First-principles data

With DFT (PBEsol), we obtain for Ta3Nb3Pt2(10-10) [R32, rhombohedral] (4.2 Å thick layer) a near-Fermi-level density of states (DOS, window half-width ≈ 0.2 eV) of 1.122 states/eV per atom.
With r2SCAN meta-GGA, we obtain for a neutral Ti-on-Ga antisite defect (site 1 of 2) in Ti2Ga5 [P4/mbm, tetragonal] (gallium-rich, 42 atoms/cell) a formation energy E_f of 2.49 eV.
Calculations on a Zn-for-Mg substitution (10-fold site) in BaMg9Al3 [C2/m, monoclinic] (1/36 substitution) with HSE06 hybrid DFT yield a near-Fermi-level density of states (DOS, window half-width ≈ 0.4 eV) of 0.357 states/eV per atom.
Calculations on ScHfCuGa(110) [F-43m, cubic] (6.9 Å thick layer) with r2SCAN meta-GGA (remark: doubtful) yield a magnetic moment of 0.22 μB per atom.
Calculations on the (11-20) surface of BaMg2Ag4Zn [R-3m] (11.5 Å film) with HSE06 hybrid DFT yield a WF of 3.34 eV.
Calculations on a neutral As-on-Ga antisite (site 2 of 4) in Ga8PAs7 [Fmm2] (32-atom cell) with r2SCAN meta-GGA yield a mean outward relaxation of the nearest neighbours around the defect of 0.141 Å and a largest displacement magnitude among host-lattice atoms of 0.188 Å.
With HSE06 hybrid DFT, we obtain for MgLaSn(100) [I4/mmm, tetragonal] (9.1 Å thick layer) a WF of 3.44 eV.
Calculations on Rb2AgCl7(010) [C2/m, monoclinic] (6.9 Å thick layer) with DFT (PBEsol) yield an IP of 6.89 eV.
With r2SCAN meta-GGA, we obtain for a neutral Ba vacancy (site 2 of 2) in Ba3Hf2ZrO9 [P-3m1] (45-atom cell) a total magnetization of the cell of 2 Bohr magnetons and a highest spin magnetic moment among all atomic sites of 0.112 Bohr magnetons.
With SCAN+rVV10, we obtain for SrCaCl4 [Cmmm, orthorhombic] a theoretical band gap of 5.91 eV.
With r2SCAN+rVV10, we obtain for a neutral P vacancy (site 1 of 4) in P [Amm2] (24-atom cell) (remark: doubtful: the moment doesn't fit the electron count, so bands are partly filled on this k-mesh) a total magnetization of the cell of 0.552 Bohr magnetons and a highest spin magnetic moment among all atomic sites of 0.051 Bohr magnetons.
Calculations on Zr4CuC2N(11-20) [R-3m, rhombohedral] (6.6 Å thick layer) with DFT-LDA (remark: doubtful: it includes the strain energy of another functional's geometry) yield a specific surface energy of 2.72 J m⁻².
Calculations on Si substituting for Ga in GaAl2C [P63/mmc] (12.5% Si) with r2SCAN meta-GGA yield a unit-cell edge length a of 3.053 Å, a length of lattice vector c of 13.14 Å, a ⟨d_NN⟩ (dopant site, 12-fold coordination) of 2.941 Å and a change in cell volume per atom of -0.592 %.
Calculations on the (110) surface of SrCaMgAsSb [Cmc21] (8.7 Å film) with HSE06 hybrid DFT yield an IP of 3.37 eV.
Calculations on RhCo8 [I4/mmm, tetragonal] with MACE-MPA-0 (machine-learned potential) yield a G_H of 104.1 GPa, a Hill-averaged Young's modulus of 266.3 GPa, a single-crystal elastic constant C11 of 363.6 GPa, a single-crystal elastic constant C12 of 87.78 GPa, a single-crystal elastic constant C13 of 155.3 GPa and a single-crystal elastic constant C33 of 288.1 GPa.
Calculations on a neutral Si vacancy defect in YTiSi2O7 [C2, monoclinic] (calculated in a cell of 33 atoms) with r2SCAN0 (remark: doubtful) yield a theoretical widest band gap in the vicinity of the Fermi level of 3.675 eV.
With HSE06 hybrid DFT, we obtain for Zn4P2Sb3As3 [P1, triclinic] (remark: doubtful) a theoretical band gap of 0.37 eV.
Calculations on AgCu(001) [P2_1/m, monoclinic] (17.9 Å thick layer) with DFT (PBEsol) yield a WF of 4.47 eV.
With optPBE-vdW, we obtain for a (001) film of ScZr8 (about 9 Å thick) a near-Fermi-level density of states (DOS, window half-width ≈ 0.2 eV) of 1.923 states/eV per atom.
Calculations on In2Ga3AsSb4(100) [Imm2, orthorhombic] (8.7 Å thick layer) with vdW-DF3-opt1 yield an EA of 4.17 eV.
Calculations on neutral interstitial H in RbBeF3 [P2_12_12_1, orthorhombic] (40-site supercell, all Δμ = 0 relative to the elemental phases) with r2SCAN+rVV10 yield a formation energy E_f of 2.39 eV.
With DFT-LDA, we obtain for a neutral Zn vacancy defect (site 1 of 4) in MgZn7O8 [C2, monoclinic] (32-site supercell, all Δμ = 0 relative to the elemental phases) (remark: doubtful: it includes the strain energy of another functional's geometry) a formation energy E_f of 6.01 eV.
With r2SCAN meta-GGA, we obtain for a vanadium-for-S substitution in tavorite-type LiFeSO4F (1/4 substitution) (remark: doubtful) a total magnetization of the cell of 0.073 Bohr magnetons and a highest spin magnetic moment among all atomic sites of 3.701 Bohr magnetons.
With BLYP, we obtain for a Mg-for-In substitution (site 2 of 5) in In5GaP3As3 [Pm, monoclinic] (1/10 substitution) (remark: doubtful: it includes the strain energy of another functional's geometry) a ΔE_sub of -0.41 eV.